First-principles data

Within EAM (force field), NiAg2Al5 in R3m is found to have a lowest ω_opt(Γ) (< 0 if imaginary) of 33.27 1/cm.

Within PET-OMat-S (machine-learned potential), Pd5V2 in C2/c, no. 15 is found to have a lowest ω_opt(Γ) (< 0 if imaginary) of 82.87 1/cm.

Within r2SCAN, Ni3Co2Fe3 in P4mm, no. 99 is found to have a lowest ω_opt(Γ) (< 0 if imaginary) of 57.84 1/cm.

Co3RuLa2 in P6_3/mmc, no. 194 was studied in PBEsol, where its lowest ω_opt(Γ) (< 0 if imaginary) equals 57.70 1/cm.

ZnCd2BeS4 in R3m, no. 160 was studied in PBEsol, where its lowest ω_opt(Γ) (< 0 if imaginary) equals 33.79 1/cm, its average high-frequency dielectric constant equals 6.087 and its long-wavelength refractive index n∞ averaged over polarisation directions equals 2.467.

Within PBEsol, ZnSr2GeN in P2_1/m, no. 11 is found to have a lowest ω_opt(Γ) (< 0 if imaginary) of 53.84 1/cm.

Within LDA, Sn2Te2Se in R-3m, no. 166 is found to have a lowest ω_opt(Γ) (< 0 if imaginary) of 46.43 1/cm.

Within MACE-MPA-0 (machine-learned potential), Au5Pd7 in C2/m, no. 12 is found to have a lowest ω_opt(Γ) (< 0 if imaginary) of 44.59 1/cm.

Within EAM (force field), Co2Pt4CuAl in Cm is found to have a lowest ω_opt(Γ) (< 0 if imaginary) of 52.72 1/cm.

TaRb2F2Br4 in C2/m, no. 12 was studied in PBEsol, where its lowest ω_opt(Γ) (< 0 if imaginary) equals 19.82 1/cm.

Within PBEsol, Ag2Cu3In in Cm is found to have a lowest ω_opt(Γ) (< 0 if imaginary) of 65.57 1/cm.

Within MACE-MPA-0+D3(BJ) (machine-learned potential), MgTiIrGa in F-43m is found to have a lowest ω_opt(Γ) (< 0 if imaginary) of 155.0 1/cm.

Rh3YP in I4mm, no. 107 was studied in PET-OMAD-S (machine-learned potential), where its lowest ω_opt(Γ) (< 0 if imaginary) equals 114.2 1/cm.

Within EAM (force field), Ni2Co3Fe in P3m1, no. 156 is found to have a lowest ω_opt(Γ) (< 0 if imaginary) of 61.98 1/cm.

Within PBEsol, Hf3PTe3 in P21/m is found to have a lowest ω_opt(Γ) (< 0 if imaginary) of 37.32 1/cm.

Within PET-MAD-S 1.6 (machine-learned potential), Al3Ti4 in P6_3/m, no. 176 is found to have a lowest ω_opt(Γ) (< 0 if imaginary) of 132.3 1/cm.